Relaxed structures from a DFT study of interstitial O near the interface of amorphous HfO2 on amorphous Al2O3

They can include metastable forms and reference structures, such as a clean host or a free molecule. Learned potentials proposed many of the starting structures, and made any amorphous part.

A periodic cell (Al52Hf40O159, charge -2), relaxed in HSE06:
251
Lattice="11 0 0 0 11 0 0 0 23.3476" pbc="T T T"
O 0.725 4.504 0.126
Al 3.385 7.148 0.115
Hf 10.98 6.542 0.231
Hf 1.197 9.545 0.326
Hf 4.69 2.226 0.427
O 2.431 0.194 0.465
O 9.65 2.993 0.525
O 3.789 5.463 0.637
O 7.001 7.19 0.638
Hf 8.171 1.702 0.848
Hf 4.461 10.018 1.022
O 8.879 10.803 0.967
O 1.391 7.672 1.209
Hf 8.021 8.914 1.17
O 9.839 7.989 1.321
O 4.437 7.814 1.48
O 0.969 1.904 1.61
O 7.521 4.949 1.613
O 6.316 9.982 1.721
O 5.106 3.671 1.939
Hf 5.518 5.794 1.864
O 4.379 1.024 1.982
Hf 0.077 3.702 2.119
O 10.25 5.553 2.063
O 0.602 9.991 2.191
O 3.076 9.807 2.519
Hf 2.265 0.695 2.704
O 7.118 1.518 2.67
O 1.709 4.354 2.952
Hf 0.147 8.132 2.998
O 8.078 9.092 3.264
Hf 8.547 5.264 3.377
O 9.564 3.4 3.506
O 6.797 6.478 3.481
Hf 5.298 2.571 3.649
O 4.322 6.228 3.568
O 1.809 7.176 3.64
Hf 3.612 8.132 3.582
Hf 6.9 10.692 3.724
O 3.487 1.692 4.105
O 9.642 7.014 4.107
O 5.134 9.483 4.099
O 7.067 3.877 4.274
O 1.195 0.844 4.368
O 8.864 0.392 4.503
Hf 2.651 5.134 4.467
O 4.507 4.095 4.6
O 0.061 9.036 4.82
Hf 8.42 2.351 4.947
Hf 7.699 7.882 4.87
O 6.388 1.423 5.134
Hf 5.844 5.481 5.439
Hf 10.736 10.972 5.376
O 1.922 3.51 5.505
O 7.951 5.889 5.559
O 3.363 8.107 5.598
O 6.97 9.784 5.638
O 1.5 6.053 5.948
O 5.965 7.477 5.917
Hf 2.616 1.589 6.032
O 10.269 1.938 6.048
O 10.232 5.086 6.078
Hf 10.659 7.19 6.102
Hf 4.902 9.288 6.23
O 4.153 0.188 6.256
O 8.952 8.447 6.319
O 4.016 5.56 6.638
O 1.409 10.996 6.745
O 8.225 3.125 6.784
O 4.287 2.733 6.886
Hf 0.794 4.2 7.016
Hf 5.64 1.255 7.307
O 6.437 4.968 7.342
O 1.017 8.208 7.332
Hf 8.558 5.033 7.415
Hf 2.771 7.046 7.443
O 9.948 10.617 7.372
Hf 7.993 9.867 7.455
O 7.757 0.847 7.604
O 1.633 2.416 7.803
O 9.771 6.766 7.888
O 5.904 10.17 7.911
Hf 9.514 1.79 7.997
O 3.829 8.698 8.037
Hf 4.774 4.228 8.255
O 1.662 5.452 8.335
Hf 0.723 9.959 8.347
O 10.164 3.802 8.352
O 5.994 2.616 8.803
O 4.035 0.938 8.882
O 0.036 0.82 9.343
O 4.163 5.998 9.296
O 8.339 9.139 9.28
O 8.392 5.444 9.473
O 3.308 3.551 9.581
Hf 4.349 10.009 9.556
Hf 2.216 1.755 9.665
O 2.172 10.409 9.728
Hf 9.453 7.338 9.818
O 8.938 2.204 9.926
O 0.007 8.71 9.887
O 2.248 7.338 10.128
O 5.788 8.515 10.139
Hf 2.281 5.274 10.242
O 0.925 3.769 10.528
Hf 9.566 4.07 10.483
O 5.893 0.042 10.554
Hf 5.44 2.066 10.711
O 5.552 4.057 10.907
Hf 4.508 7.191 10.921
O 10.52 6.026 10.994
Hf 7.298 9.635 11.029
Hf 10.21 0.877 11.263
O 3.62 1.606 11.322
O 3.636 9.031 11.324
Hf 1.528 8.897 11.369
O 8.415 7.872 11.482
O 1.244 1.454 11.62
O 8.304 0.29 11.727
O 8.245 4.47 12.028
O 3.228 5.913 12.046
O 10.168 2.755 12.066
Al 6.511 4.797 12.082
O 6.139 6.541 12.06
O 10.957 10.12 12.102
Al 0.868 3.215 12.222
O 6.423 2.059 12.595
Al 10.735 6.276 12.747
Al 2.684 1.221 12.78
O 1.097 7.452 12.855
Al 7.503 7.362 12.955
O 6.9 9.118 12.987
O 0.618 4.785 13.122
Al 8.079 1.349 13.251
O 2.081 10.462 13.251
O 2.18 2.908 13.408
O 9.07 6.343 13.57
Al 2.715 6.59 13.639
O 4.184 0.654 13.688
O 9.807 0.762 13.657
O 6.589 4.611 13.865
Al 8.372 4.555 13.947
Al 0.287 10.667 13.869
O 3.506 8.186 14.018
Al 5.601 1.565 14.097
O 8.611 2.817 14.249
Al 3.541 10.016 14.273
O 6.992 0.494 14.476
O 4.352 5.868 14.505
Al 6.818 9.73 14.644
Al 1.48 4.072 14.699
O 6.738 7.317 14.733
O 0.821 1.184 14.918
Al 10.176 2.106 14.899
Al 4.88 7.535 15.019
Al 5.374 4.61 15.112
O 1.922 5.819 15.099
O 10.779 9.643 15.243
O 5.212 2.806 15.341
O 5.159 9.505 15.274
O 10.795 3.799 15.362
O 8.191 9.183 15.63
O 8.404 5.195 15.796
O 3.016 10.768 15.806
Al 8.178 7.301 15.879
O 2.364 3.174 16.013
Al 2.151 1.317 16.058
O 9.946 7.082 16.23
O 9.581 1.199 16.302
Al 10.204 5.17 16.449
Al 9.302 10.402 16.366
Al 0.018 8.459 16.54
O 4.301 7.36 16.687
Al 2.215 6.239 16.831
O 5.817 4.865 16.871
Al 4.32 10.293 17
Al 5.467 2.4 17.114
O 1.587 7.91 17.187
O 5.239 0.736 17.292
Al 7.601 4.636 17.311
O 7.214 2.829 17.353
O 0.667 5.509 17.392
O 7.334 7.145 17.478
Al 8.469 1.628 17.559
O 7.983 10.951 17.618
O 10.319 9.705 17.677
O 2.427 1.526 17.768
Al 2.513 3.367 17.798
Al 5.601 7.614 17.815
O 9.546 4.334 17.929
O 3.152 5.172 17.903
O 5.516 9.336 18.025
O 2.949 10.046 18.233
O 4.371 3.158 18.386
Al 4.866 4.967 18.446
Al 2.086 8.647 18.724
Al 6.875 10.203 18.714
O 1.14 3.549 18.965
O 7.582 5.096 19.047
O 9.125 1.995 19.121
Al 0.101 5.048 19.07
O 5.29 6.57 19.172
Al 2.647 0.489 19.267
Al 7.989 6.919 19.254
Al 10.629 10.359 19.33
O 9.721 6.799 19.484
O 7.658 8.805 19.493
O 0.823 0.61 19.582
Al 8.777 3.791 19.559
O 0.634 8.954 19.697
O 3.009 7.901 20.004
O 6.668 0.403 20.064
O 1.078 6.214 20.065
Al 0.965 2.295 20.19
O 2.727 1.995 20.283
O 5.308 4.422 20.259
Al 3.942 3.222 20.433
Al 8.255 1.22 20.519
O 10.206 4.186 20.543
Al 10.949 7.529 20.473
O 9.405 10.733 20.515
O 3.717 10.623 20.576
O 7.768 2.998 20.785
Al 2.659 6.31 20.87
Al 5.704 6.051 20.983
O 7.247 6.925 20.98
Al 5.261 0.26 21.23
O 2.971 4.543 21.199
Al 7.24 8.665 21.202
Al 3.965 8.862 21.176
O 5.037 2.236 21.448
O 5.652 9.348 21.444
Al 6.389 3.429 21.678
O 4.335 6.951 21.753
O 0.472 2.43 21.894
O 10.965 8.036 22.173
O 8.378 1.062 22.272
Al 10.336 3.835 22.362
O 6.374 5.044 22.417
Al 9.403 10.633 22.396
O 1.985 6.388 22.546
O 8.316 9.192 22.452
O 9.382 5.458 22.73
O 0.126 10.954 22.76
O 3.169 8.919 22.864
O 5.11 0.336 22.992
Al 2.517 4.582 22.985
Al 1.322 1.525 23.219
O 6.63 2.654 23.331
O 2.836 2.818 23.261
Al 7.749 5.701 23.342

A periodic cell (Al52Hf40O159, charge +2), relaxed in HSE06:
251
Lattice="11 0 0 0 11 0 0 0 23.3476" pbc="T T T"
O 0.773 4.496 0.126
Hf 0.048 6.52 0.195
Hf 1.216 9.475 0.267
Hf 4.701 2.252 0.414
O 2.442 0.138 0.521
O 9.69 3.063 0.492
O 3.797 5.42 0.482
O 7.154 7.279 0.568
Hf 8.176 1.845 0.794
Hf 4.556 9.974 0.99
O 1.768 7.562 1.133
O 10.058 8.188 1.15
Hf 8.092 8.938 1.091
O 4.439 7.783 1.273
O 7.479 4.959 1.466
O 8.577 10.988 1.509
O 1.016 1.905 1.664
Hf 5.394 5.749 1.791
O 6.324 9.779 1.906
O 4.402 1.091 2.002
O 5.078 3.707 1.954
O 10.227 5.63 1.978
Hf 0.105 3.732 2.111
O 0.903 9.808 2.297
O 7.059 1.755 2.646
Hf 2.337 0.662 2.734
O 3.434 9.835 2.675
Hf 2.888 7.867 2.841
O 1.634 4.394 3.059
Hf 10.697 8.326 3.135
Hf 8.476 5.264 3.159
O 3.892 6.179 3.24
O 8.529 9.046 3.177
O 6.729 6.5 3.396
Hf 7.467 10.909 3.396
O 9.541 3.473 3.458
Hf 5.246 2.547 3.641
O 1.238 7.178 3.707
O 3.464 1.774 4.128
O 9.419 6.918 4.199
O 1.252 0.856 4.415
O 7.198 4.134 4.441
O 9 0.624 4.501
O 4.662 8.309 4.464
O 4.509 4.158 4.596
Hf 2.592 5.149 4.593
Hf 7.582 7.93 4.703
O 10.845 9.177 4.938
O 3.335 8.34 4.997
O 6.646 9.807 5.027
Hf 8.425 2.59 5.075
O 6.455 1.679 5.192
O 5.481 7.587 5.388
Hf 10.789 0.13 5.479
O 1.884 3.525 5.572
Hf 5.697 5.391 5.677
O 7.491 6.365 6.043
O 4.214 0.339 6.078
Hf 2.61 1.694 6.134
O 9.982 5.142 6.135
O 1.332 6.045 6.06
Hf 10.544 7.217 6.12
O 10.308 2.134 6.186
O 8.739 8.594 6.206
Hf 4.741 9.521 6.242
O 3.85 5.883 6.455
O 1.445 0.053 6.821
O 8.123 3.217 6.945
O 4.342 2.86 7.049
Hf 0.601 4.165 7.016
Hf 5.697 1.357 7.258
O 0.981 8.236 7.312
O 9.94 10.66 7.404
O 7.76 0.862 7.529
O 6.245 4.909 7.543
Hf 8.401 5.166 7.538
Hf 8.01 9.874 7.5
Hf 2.57 6.946 7.708
O 5.933 10.162 7.714
O 1.591 2.474 7.84
O 3.743 8.745 7.846
O 9.651 6.926 7.893
Hf 9.456 1.845 8.102
O 10.069 3.855 8.435
O 1.518 5.338 8.408
Hf 0.673 9.967 8.389
O 3.865 0.8 8.648
Hf 4.853 4.057 8.739
O 6.006 2.378 8.997
O 4.114 5.938 9.311
O 8.352 9.232 9.305
O 0.013 0.837 9.374
Hf 4.262 9.974 9.528
Hf 2.195 1.688 9.634
O 8.366 5.517 9.554
O 3.144 3.545 9.741
O 2.129 10.369 9.768
O 2.218 7.34 9.906
Hf 9.444 7.363 9.877
O 10.988 8.732 9.916
O 8.894 2.203 10.003
O 5.754 8.493 10.027
Hf 2.127 5.274 10.334
Hf 9.58 4.075 10.55
O 5.839 10.966 10.453
O 0.76 3.801 10.568
O 5.58 4 10.832
Hf 5.589 1.899 10.947
Hf 4.532 7.156 10.904
O 10.548 6.07 11.009
Hf 7.257 9.617 11.056
O 3.699 1.473 11.241
Hf 10.181 0.876 11.319
O 3.614 8.967 11.273
Hf 1.5 8.919 11.4
O 8.381 7.896 11.489
O 1.275 1.467 11.591
O 8.231 0.295 11.756
O 8.23 4.438 12.049
O 3.196 5.977 12.009
O 6.146 6.512 12.019
O 10.16 2.729 12.132
Al 6.505 4.769 12.081
O 10.969 10.133 12.111
Al 0.866 3.19 12.242
Al 2.726 1.215 12.743
O 6.456 2.085 12.74
Al 10.742 6.281 12.783
O 1.103 7.463 12.832
Al 7.491 7.34 12.976
O 6.837 9.101 12.982
O 0.658 4.794 13.095
O 2.116 10.455 13.208
Al 8.104 1.325 13.35
O 2.236 2.913 13.364
O 4.237 0.647 13.647
O 9.063 6.334 13.552
Al 2.742 6.606 13.648
O 9.819 0.744 13.662
O 6.574 4.607 13.861
Al 0.325 10.676 13.884
Al 8.36 4.539 13.983
O 3.529 8.196 14.002
Al 5.614 1.527 14.233
O 8.617 2.805 14.3
Al 3.568 10.016 14.264
O 7.013 0.453 14.532
O 4.367 5.872 14.479
Al 1.516 4.083 14.685
O 6.752 7.321 14.733
Al 6.828 9.684 14.666
O 0.855 1.198 14.884
Al 10.208 2.115 14.913
Al 4.888 7.536 15.025
Al 5.376 4.614 15.132
O 1.944 5.83 15.077
O 10.809 9.631 15.207
O 10.821 3.808 15.328
O 5.167 9.496 15.288
O 5.216 2.81 15.393
O 8.222 9.164 15.621
O 8.416 5.197 15.794
O 3.061 10.805 15.775
Al 8.208 7.29 15.886
Al 2.183 1.336 16.039
O 2.393 3.188 15.988
O 9.981 7.064 16.192
O 9.626 1.195 16.31
Al 10.236 5.174 16.429
Al 9.318 10.398 16.353
Al 0.051 8.441 16.49
O 4.327 7.339 16.689
Al 2.255 6.241 16.814
O 5.848 4.881 16.879
Al 4.355 10.303 16.988
O 1.62 7.909 17.14
Al 5.507 2.404 17.156
O 5.301 0.732 17.297
Al 7.633 4.661 17.334
O 0.715 5.484 17.349
O 7.247 2.848 17.371
O 7.372 7.149 17.486
Al 8.501 1.638 17.56
O 10.352 9.679 17.625
O 8.024 10.955 17.626
O 2.477 1.54 17.744
Al 2.533 3.378 17.775
Al 5.634 7.621 17.809
O 9.58 4.372 17.934
O 3.185 5.175 17.903
O 5.541 9.339 18.021
O 2.978 10.061 18.195
O 4.396 3.16 18.403
Al 4.896 4.977 18.436
Al 2.126 8.651 18.664
Al 6.889 10.226 18.711
O 1.172 3.529 18.948
Al 0.152 5.023 19.02
O 9.128 2.038 19.13
O 7.623 5.118 19.082
Al 2.693 0.495 19.235
O 5.345 6.572 19.172
Al 10.7 10.366 19.22
Al 8.017 6.954 19.274
O 9.731 6.874 19.52
O 7.637 8.823 19.529
O 0.865 0.615 19.551
Al 8.818 3.82 19.576
O 0.693 8.981 19.663
O 3.063 7.904 19.925
O 1.114 6.236 19.95
O 6.717 0.408 20.105
Al 1.014 2.286 20.184
O 5.367 4.409 20.245
O 2.764 1.97 20.281
Al 3.988 3.19 20.359
Al 0.023 7.551 20.434
O 9.457 10.767 20.383
Al 8.275 1.268 20.527
O 10.27 4.202 20.535
O 3.799 10.63 20.534
Al 2.696 6.286 20.733
O 7.848 3.028 20.87
Al 5.738 6.067 20.944
O 3 4.516 21.094
O 7.297 6.948 21.052
Al 3.995 8.88 21.11
Al 7.259 8.696 21.239
Al 5.299 0.284 21.253
O 5.064 2.227 21.431
Al 6.382 3.473 21.626
O 5.673 9.355 21.555
O 4.343 6.952 21.675
O 0.503 2.396 21.9
Al 9.563 10.627 22.119
O 0.104 8.09 22.158
O 8.503 1.008 22.317
Al 10.392 3.84 22.323
O 6.36 5.08 22.393
O 1.962 6.329 22.398
O 8.404 9.32 22.453
O 9.462 5.533 22.688
O 3.137 8.944 22.761
Al 2.526 4.545 22.858
O 0.099 10.944 22.879
O 5.21 0.364 23.046
O 2.841 2.787 23.223
Al 7.771 5.776 23.2
Al 1.374 1.538 23.263
O 6.622 2.708 23.294
Al 3.37 7.12 23.271

A periodic cell (Al104Hf80O317, charge +2), relaxed in HSE06:
501
Lattice="11 11 0 -11 11 0 0 0 23.3476" pbc="T T T"
Al 3.328 7.149 0.001
O 0.775 4.51 0.14
O 0.753 15.513 0.139
Hf 0.066 6.549 0.221
Hf 0.024 17.533 0.219
Hf 1.218 9.506 0.311
Hf 1.184 20.487 0.291
Hf -6.3 13.252 0.444
Hf 4.694 13.298 0.406
O -1.306 3.073 0.493
O 3.767 5.443 0.525
O -8.573 11.14 0.527
O 2.412 11.183 0.506
O -1.333 14.066 0.51
O 3.789 16.436 0.48
O -3.88 7.269 0.584
O 7.176 7.275 0.594
Hf -2.837 12.832 0.807
Hf 8.177 12.858 0.784
Hf 4.552 9.972 0.933
Hf -6.476 9.996 1.013
Hf -2.933 8.937 1.11
Hf 8.091 8.952 1.06
O 1.762 18.571 1.137
O -0.914 19.235 1.138
O 1.741 7.612 1.157
O -0.976 8.188 1.164
O -6.58 7.799 1.287
O 4.442 7.806 1.313
O -3.514 4.959 1.474
O -2.451 10.972 1.509
O 8.611 11.004 1.469
O -3.548 15.983 1.586
O 1.017 1.915 1.672
O 0.997 12.948 1.674
Hf -5.61 5.779 1.798
O 6.344 9.828 1.777
Hf 5.347 5.784 1.858
O -4.708 9.778 1.928
O -0.772 5.635 1.994
O -6.622 12.057 1.992
O 4.404 12.171 1.996
O -5.956 14.713 1.964
O 5.088 14.744 1.951
O -0.826 16.64 1.993
Hf 0.119 3.747 2.126
Hf 0.058 14.772 2.141
O 0.887 9.835 2.333
O 0.876 20.863 2.303
O 3.442 9.931 2.575
O -3.956 12.743 2.636
O 7.059 12.769 2.612
O -7.598 9.834 2.708
Hf 2.337 11.703 2.729
Hf -8.656 11.684 2.751
Hf 2.855 18.866 2.862
Hf 2.929 7.999 3.034
O 1.655 4.398 3.057
Hf -0.286 8.299 3.133
O 1.6 15.427 3.077
Hf -0.358 19.392 3.149
Hf -2.523 5.25 3.17
O -2.514 9.038 3.187
O 8.48 9.045 3.151
O 3.868 17.179 3.242
O 3.914 6.273 3.314
Hf 7.439 10.902 3.349
Hf -2.576 16.282 3.323
O -4.295 6.477 3.418
Hf -3.586 10.904 3.416
O -1.454 3.466 3.465
O -1.467 14.499 3.526
O -4.39 17.48 3.482
Hf 5.25 13.535 3.615
O 1.232 7.152 3.702
Hf -5.705 13.653 3.699
O 1.184 18.252 3.716
O -7.51 12.818 4.132
O 3.464 12.779 4.127
O -1.6 6.91 4.195
O -1.56 17.975 4.183
O -3.916 14.976 4.334
O -3.799 4.118 4.445
O 1.256 11.849 4.419
O -9.736 11.867 4.445
O -6.35 8.284 4.484
O -2.008 11.59 4.482
O 8.975 11.602 4.494
Hf 2.587 5.201 4.604
O 4.523 15.147 4.586
O -6.498 15.247 4.622
Hf 2.619 16.103 4.611
Hf -3.431 7.921 4.708
Hf 7.481 7.943 4.731
O 6.396 9.774 4.71
O 3.262 8.579 4.893
O -0.191 9.15 4.936
O -7.674 8.314 5.023
O -0.211 20.193 4.981
O -4.376 9.788 5.057
Hf -2.597 13.533 5.06
Hf 8.413 13.566 5.072
O -4.54 12.581 5.182
O 6.457 12.654 5.158
O -5.527 7.57 5.408
Hf -0.208 11.105 5.467
Hf 10.763 11.137 5.499
O 1.876 3.548 5.569
O 1.915 14.49 5.582
Hf -5.287 16.574 5.648
Hf -5.288 5.374 5.666
O -3.246 17.048 5.737
O 5.784 7.603 5.858
O -3.504 6.347 6.044
Hf 4.657 9.288 6.017
O 1.379 17.051 6.047
O -1.04 5.119 6.133
O 1.285 6.048 6.061
Hf -0.489 7.207 6.117
O -6.818 11.333 6.093
O 4.208 11.273 6.077
Hf 2.642 12.612 6.122
Hf -8.41 12.703 6.093
O -0.914 16.114 6.138
Hf -0.436 18.19 6.085
O -0.701 2.12 6.19
O -2.285 8.578 6.217
O 8.594 8.62 6.219
Hf -6.272 9.521 6.241
O -0.711 13.091 6.178
O 3.795 5.921 6.44
O 3.869 16.846 6.465
O 1.418 11.023 6.82
O -9.565 11.05 6.828
O -2.875 3.189 6.945
O -2.892 14.203 6.912
Hf 0.592 4.162 7.014
O 4.331 13.806 7.033
O -6.633 13.871 7.023
Hf 0.651 15.129 7.027
Hf 5.662 12.245 7.2
O 0.909 8.225 7.32
Hf -5.316 12.351 7.259
O 0.99 19.221 7.303
O -1.082 10.647 7.399
O 9.921 10.639 7.413
O -4.75 4.878 7.531
Hf -2.607 5.141 7.54
Hf -3.01 9.869 7.497
O 7.743 11.827 7.498
O -3.255 11.857 7.545
O -4.724 16.044 7.528
Hf -2.559 16.137 7.481
Hf 7.937 9.841 7.584
Hf 2.532 6.967 7.67
O 5.898 10.121 7.68
O -5.087 10.159 7.724
Hf 2.587 17.936 7.693
O 1.599 2.467 7.829
O 3.699 8.701 7.821
O 1.596 13.425 7.844
O -1.377 6.9 7.899
O -7.255 8.736 7.853
O -1.376 17.952 7.852
Hf -1.576 1.823 8.097
Hf -1.541 12.82 8.093
O -0.937 3.835 8.442
O 1.52 5.319 8.396
Hf 0.656 9.951 8.381
O -0.921 14.826 8.415
O 1.519 16.341 8.407
Hf 0.66 20.957 8.372
O -7.105 11.817 8.674
O 3.853 11.769 8.654
Hf 4.86 14.991 8.698
Hf -6.117 15.097 8.664
O 5.989 13.316 8.965
O -4.977 13.421 8.967
O 4.109 5.938 9.316
O -2.666 9.222 9.301
O 4.132 16.895 9.306
O 0.006 0.835 9.373
O 8.398 9.245 9.375
Hf 4.286 9.914 9.417
O 0.002 11.812 9.373
Hf -6.738 9.977 9.528
O -2.603 16.505 9.529
O -2.651 5.493 9.558
Hf 2.22 12.645 9.623
Hf -8.802 12.696 9.624
O 3.193 3.532 9.701
O 3.145 14.521 9.721
O 2.128 10.334 9.752
O -8.872 10.371 9.754
O 2.162 7.317 9.906
Hf -1.572 7.352 9.875
O -0.038 8.723 9.924
Hf -1.562 18.343 9.868
O 2.267 18.322 9.91
O 0.013 19.696 9.908
O -2.125 2.188 10.003
O -5.253 8.495 10.029
O 5.8 8.451 10.018
O -2.102 13.196 9.998
Hf 2.171 5.261 10.301
Hf 2.163 16.245 10.318
O 5.843 10.922 10.434
Hf -1.421 4.07 10.543
O -5.159 10.982 10.456
Hf -1.414 15.066 10.533
O 0.79 3.802 10.566
O 0.76 14.815 10.572
O -5.405 15.027 10.816
O 5.602 14.959 10.808
Hf -6.483 7.147 10.878
Hf 4.566 7.139 10.901
Hf -5.44 12.933 10.905
Hf 5.617 12.859 10.919
O -0.491 6.056 11.02
O -0.46 17.068 11.011
Hf -3.751 9.62 11.052
Hf 7.256 9.6 11.077
O 3.631 8.935 11.22
O 3.721 12.488 11.244
Hf -0.819 0.87 11.307
O -7.389 8.971 11.274
Hf -0.804 11.858 11.312
O -7.315 12.484 11.251
Hf 1.515 8.886 11.358
Hf 1.5 19.912 11.383
O -2.64 7.891 11.484
O -2.609 18.873 11.503
O 1.267 1.464 11.594
O 1.289 12.462 11.58
O -2.752 11.279 11.754
O 8.23 11.29 11.768
O 3.202 5.974 12.005
O -4.869 6.492 12.008
O 6.161 6.506 12.039
O -2.754 15.435 12.047
O 3.202 16.963 12.012
O -0.84 2.727 12.117
O -2.772 4.433 12.051
Al -4.502 4.747 12.064
O -0.009 10.125 12.109
O -0.833 13.71 12.128
Al -4.477 15.763 12.076
O -0.032 21.126 12.105
Al 0.865 3.193 12.238
Al 0.87 14.181 12.234
Al -8.284 12.216 12.746
Al 2.742 12.214 12.731
O -4.551 13.079 12.703
O 6.47 13.081 12.733
Al -0.265 6.277 12.782
O 1.104 7.452 12.83
Al -0.255 17.274 12.776
O 1.108 18.456 12.827
Al -3.53 7.332 12.964
O -4.179 9.096 12.977
O 6.849 9.089 13.005
Al -3.495 18.329 12.99
O 0.639 4.786 13.11
O 0.651 15.783 13.102
O -8.89 10.456 13.214
O 2.13 10.467 13.219
Al -2.892 12.321 13.328
Al 8.111 12.328 13.346
O 2.23 2.916 13.366
O 2.233 13.906 13.366
O -1.949 6.339 13.555
Al 2.735 6.611 13.635
O 4.254 11.644 13.643
O -1.927 17.324 13.565
Al 2.738 17.606 13.642
O -6.775 11.652 13.656
O -1.182 11.73 13.668
O 9.824 11.747 13.665
O -4.437 4.595 13.855
Al -10.676 10.675 13.879
Al 0.335 10.669 13.878
O -4.416 15.598 13.858
Al -2.648 4.541 13.974
O -7.476 8.195 14.005
O 3.533 8.2 13.996
Al -2.63 15.534 13.98
Al -5.387 12.536 14.207
Al 5.624 12.536 14.219
O -2.375 2.809 14.3
Al -7.437 10.018 14.265
Al 3.575 10.023 14.264
O -2.384 13.796 14.29
O 4.372 5.871 14.472
O -3.992 11.459 14.511
O 7.018 11.46 14.54
O 4.36 16.869 14.487
Al 1.516 4.087 14.688
O -4.256 7.316 14.728
O 6.751 7.306 14.745
Al -4.177 9.691 14.655
Al 6.827 9.693 14.676
Al 1.505 15.085 14.68
O 0.859 1.197 14.887
Al -0.785 2.118 14.913
O 0.85 12.197 14.891
Al -0.795 13.107 14.908
Al -6.116 7.536 15.023
Al 4.885 7.532 15.021
O 1.95 5.833 15.076
Al -5.619 15.616 15.126
Al 5.372 15.61 15.132
O 1.935 16.834 15.075
O -0.183 9.631 15.212
O -0.198 20.631 15.204
O -0.172 3.806 15.345
O -5.834 9.501 15.285
O 5.167 9.496 15.294
O -0.189 14.805 15.333
O -5.779 13.811 15.381
O 5.215 13.799 15.402
O -2.78 9.169 15.608
O 8.217 9.165 15.632
O -2.586 5.199 15.791
O -7.947 10.799 15.78
O 3.076 10.826 15.776
O -2.587 16.191 15.801
Al -2.793 7.29 15.872
Al -2.803 18.293 15.899
O 2.397 3.188 15.991
Al -8.814 12.338 16.041
Al 2.179 12.347 16.036
O 2.386 14.197 15.988
O -1.02 7.067 16.192
O -1.031 18.068 16.208
Al -1.682 10.4 16.348
O -1.376 12.198 16.314
O 9.632 12.202 16.31
Al -0.76 5.179 16.433
Al 9.313 10.407 16.352
Al -0.773 16.173 16.433
Al 0.051 8.443 16.498
Al 0.041 19.447 16.494
O 4.303 7.33 16.682
O -6.674 7.352 16.689
Al 2.271 6.25 16.813
Al 2.244 17.246 16.81
O -5.159 15.875 16.879
O 5.844 15.89 16.875
Al -6.65 10.308 16.99
Al 4.34 10.311 17
O 1.619 7.914 17.149
Al -5.496 13.41 17.149
O 1.611 18.915 17.142
Al 5.504 13.397 17.168
Al -3.372 4.669 17.33
O -5.708 11.74 17.289
Al -3.375 15.658 17.336
O 0.708 16.487 17.348
O 0.72 5.498 17.353
O 5.311 11.722 17.355
O -3.754 13.847 17.365
O 7.243 13.854 17.368
O -3.626 7.161 17.478
O -3.652 18.15 17.489
O -0.655 9.683 17.629
O -2.981 10.959 17.621
O 8.011 10.973 17.607
Al -2.5 12.641 17.564
Al 8.504 12.652 17.554
O -0.65 20.695 17.624
O -8.521 12.545 17.748
O 2.475 12.549 17.743
Al 2.535 3.382 17.781
Al -5.363 7.633 17.804
Al 5.606 7.613 17.813
Al 2.526 14.387 17.775
O -1.418 4.38 17.932
O 3.186 5.167 17.899
O -1.421 15.375 17.943
O 3.178 16.184 17.897
O 5.513 9.331 18.017
O -5.459 9.35 18.021
O -8.026 10.067 18.202
O 2.953 10.069 18.193
Al 4.895 4.972 18.448
O -6.594 14.162 18.416
O 4.389 14.172 18.398
Al 4.891 15.993 18.433
Al 2.115 8.655 18.678
Al -4.111 10.235 18.713
Al 6.851 10.261 18.681
Al 2.115 19.659 18.669
O 1.164 14.536 18.949
O 1.171 3.539 18.951
Al 0.159 5.04 19.027
Al 0.143 16.028 19.023
O -1.867 2.048 19.12
O -3.378 5.129 19.073
O -1.881 13.045 19.136
O -3.39 16.119 19.077
O -5.66 6.59 19.164
O 5.313 6.57 19.175
Al -0.31 10.369 19.229
Al -8.308 11.505 19.244
Al 2.681 11.505 19.238
Al -0.302 21.379 19.222
Al -2.98 6.963 19.269
Al -3.003 17.973 19.27
O -1.263 6.872 19.518
O -3.351 8.835 19.522
O 7.624 8.866 19.497
O -1.288 17.89 19.514
Al -2.178 3.833 19.571
O -10.135 11.627 19.556
O 0.852 11.626 19.551
Al -2.192 14.831 19.587
O 0.681 8.985 19.671
O 0.68 19.988 19.663
O 3.059 7.919 19.941
O 1.102 17.248 19.946
O 3.051 18.915 19.931
O 1.122 6.246 19.967
O -4.289 11.419 20.101
O 6.702 11.427 20.092
Al 1.013 2.3 20.193
Al 1.001 13.296 20.192
O 5.349 15.437 20.237
O -8.237 12.986 20.283
O 2.752 12.984 20.279
O -5.636 15.422 20.275
O -1.55 10.772 20.394
O 9.451 10.785 20.373
Al -7.012 14.203 20.388
Al 3.972 14.213 20.358
Al 0.003 18.558 20.437
O -0.731 4.211 20.539
Al 0.017 7.553 20.453
O -7.212 10.646 20.542
O 3.789 10.639 20.524
Al -2.732 12.274 20.537
Al 8.265 12.28 20.512
O -0.74 15.218 20.543
Al 2.679 17.302 20.743
Al 2.701 6.306 20.77
O 7.832 14.039 20.84
Al -5.271 6.087 20.945
O -3.156 14.034 20.88
Al 5.731 6.085 20.974
O -3.71 6.962 21.033
O -3.74 17.99 20.999
O 2.997 4.53 21.12
Al -7.02 8.892 21.12
Al 3.989 8.889 21.128
O 2.981 15.533 21.094
Al -3.747 8.705 21.231
Al 7.246 8.73 21.206
Al 5.281 11.316 21.241
Al -5.704 11.291 21.261
O -5.932 13.234 21.446
O 5.059 13.254 21.404
O -5.334 9.363 21.526
O 5.663 9.381 21.567
Al -4.615 14.488 21.65
Al 6.38 14.49 21.613
O -6.667 6.966 21.68
O 4.33 6.965 21.707
O 0.509 2.415 21.908
O 0.481 13.409 21.905
Al -1.457 10.619 22.135
Al 9.552 10.648 22.113
O 0.083 8.098 22.167
O 0.081 19.08 22.156
Al -0.604 3.865 22.338
O -2.521 12.003 22.322
O 8.496 12.031 22.295
Al -0.629 14.855 22.341
O -4.63 5.095 22.38
O 1.954 6.348 22.422
O 8.4 9.331 22.42
O -4.603 16.1 22.409
O 1.947 17.342 22.404
O -2.619 9.314 22.461
O -1.535 5.547 22.7
O -1.562 16.526 22.715
O -7.879 8.956 22.766
O 3.135 8.966 22.773
Al 2.526 4.559 22.888
O 0.064 10.946 22.904
O -10.906 10.955 22.862
Al 2.507 15.568 22.866
O 5.164 11.413 23.019
O -5.783 11.36 23.052
Al -3.226 5.775 23.219
O -8.154 13.794 23.236
O 2.825 13.815 23.218
Al 1.373 1.548 23.273
Al 1.353 12.574 23.279
O -4.381 13.726 23.316
O 6.621 13.724 23.273
Al -3.226 16.73 23.325
Al 3.353 18.139 23.284
